DFT results

Compound	Case	Theory	Remark	Vertical emission energy if radiative (electron capture at charge 0) [eV]
m-HfO$_{2}$	Ag replacing Hf (AgHf), N↑ − N↓ equivalent to 1 μB at q = 0 and 0 μB at q = -1	r2SCAN meta-GGA	one charge is never the lowest (negative U); such energies were too low in their lab check	2.93